r²SCAN gives the calcium niobium oxide CaNb2O6 (C2/m, no. 12) a c_V(298 K) of 0.526 J/g·K.
HSE gives intermetallic PrCuSn (P6_3/mmc, no. 194) an intrinsic thermopower at room temperature of -7 μV/K, an intrinsic thermopower at 600 K of -15 μV/K and an intrinsic thermopower at 900 K of -21 μV/K.